Calculated properties

With HISS, we obtain for AmI2 (001) (space group P21/c) (15.2 Å slab) a calculated band gap of 2.8 eV.
With DFT (PBEsol), we obtain for Pb_Al (next to 6 Al and 6 Ga) in ordered Ga0.4Al0.6 (space group R-3m) (on 1 of 21 sublattice sites) a substitution energy of 0.9 eV.